{"formula": "TiK₆Te₄", "sg": "P6₃mc", "xc": "r²SCAN", "heat of formation [eV/atom]": -1.14}
{"formula": "MnCoS₂", "sg": "I-42d", "xc": "r²SCAN", "cell volume per atom [A^3/atom]": 19.4}
{"formula": "CeIrAl4Si2", "sg": "P4/mmm", "xc": "r²SCAN", "cell volume per atom [A^3/atom]": 18.0}
{"formula": "WTlCl₆", "sg": "I-4m2", "xc": "r²SCAN", "D_calc [g/cc]": 4.16, "energy above the convex hull of competing phases [meV/atom]": 0, "E_coh [eV/atom]": 3.35}
{"formula": "manganese selenide (MnSe)", "sg": "P4/nmm", "xc": "r²SCAN", "D_calc [g/cc]": 4.49, "energy above the convex hull of competing phases [meV/atom]": 35, "E_coh [eV/atom]": 3.78, "expt.": "MnSe (Fm-3m): density = 5.55 g/cm³ (288 K), cohesive energy = 680 kJ/mol (heats of formation)"}
{"formula": "Cs4NiO5", "sg": "C2/m", "xc": "r²SCAN+U", "heat of formation [eV/atom]": -1.17}
{"formula": "Fe₂Mn₆Nb₃B₄", "sg": "Immm", "xc": "r²SCAN", "heat of formation [eV/atom]": -0.36}
{"formula": "Mg12Mn2GeO16", "sg": "I4/mmm", "xc": "r²SCAN+U", "cell volume per atom [A^3/atom]": 9.8}
{"formula": "Mo₃Ni₂K₈O₁₆", "sg": "C2", "xc": "r²SCAN", "remark": "the magnetic order is undecided", "total magnetic moment per atom [μB per atom]": 0.07}
{"formula": "Al₂CaSe₄", "sg": "I422", "xc": "HSEsol", "calculated energy band gap [eV]": 3.68}
{"formula": "In₅NaSe₅S₃", "sg": "R3m", "xc": "a learned potential, quasi-harmonic to first order, on a structure that the potential relaxed and DFT didn't", "coefficient of linear thermal expansion parallel to c at 300 K (machine learning force field) [10⁻⁶/K]": 7.7}
{"formula": "langasite-type Zn₃La₃SbSi₂O₁₄", "xc": "HSE06", "cell volume per atom [A^3/atom]": 13.3}